Simulation summary

Within PBEsol, Mg3N2 (P63/mmc) is found to have a static permittivity of 13.9.
Mg2Cd3Se2Te3 (Imm2) was studied in r2SCAN, where its mean electron mass equals 0.15 m_e.
Within r2SCAN+SOC, Cu$_{2}$ZnSnSeTe$_{3}$ (Cm) (+2% biaxial strain in the (001) plane) is found to have a density of states within about 0.2 eV of the Fermi level of 0.052 states/eV per atom.
Within HSEsol, SrGa$_{2}$H$_{2}$ (P$\bar{3}$m1) is found to have a calculated band gap of 0.00 eV.
Cd$_{6}$ZnTe$_{7}$ (R3m) was studied in PBEsol, where its bulk modulus equals 42 GPa.
lithium hexafluorotitanate (P$\bar{3}$1m) (+3.38% shear strain between [0001] and [1-100]) was studied in PBEsol, where its energy relative to the unstrained cell equals 1.551 meV/atom and its shear stress equals 1.443 GPa.
Ca2AgGa (P4/mmm) was studied in r2SCAN, where its resistivity times mean free path, ρλ (along c) equals 12.44 10⁻¹⁶ Ω m².
NbIrSi (F$\bar{4}$3m) (on the lattice of NbCoSi) was studied in PBEsol+DMFT, where its largest lasting moment of a d shell in the paramagnet equals 0.043 μB and its largest instantaneous moment of a d shell equals 1.679 μB.
Within r2SCAN, strontium orthogermanate (Ama2) (-1% biaxial strain in the (010) plane) is found to have a static permittivity of 12.0.
Within vdW-DF-cx, B2 YAg is found to have a density of states within about 0.4 eV of the Fermi level of 0.812 states/eV per atom.
La$_{2}$CuNi$_{2}$ (Immm) was studied in vdW-DF-C09, where its volume equals 18.6 Å³/atom.
Within AM05, Ba4Li3AgP4 (Imm2) (remark: doubtful: it includes the strain energy of another functional's geometry) is found to have an energy of formation of -0.87 eV/atom.
LiYS$_{2}$ (P4/mmm) was studied in PBEsol on HSE06 bands+SOC, where its electron mobility at 300 K (mean over directions) equals 52.56 cm²/(V s), its electron mobility at 300 K (in the basal plane) equals 73.82 cm²/(V s) and its electron mobility at 300 K (along c) equals 10.04 cm²/(V s).
BaAsPN$_{4}$ (Cc) was studied in PBEsol, where its volume equals 14.2 Å³/atom.
Within PBEsol, AuIn2Ag2Sb (R-3m) is found to have a resistivity times mean free path, ρλ (along c) of 14.30 10⁻¹⁶ Ω m².
HCdOF (Pnma) was studied in r2SCAN, where its energy of formation equals -1.67 eV/atom.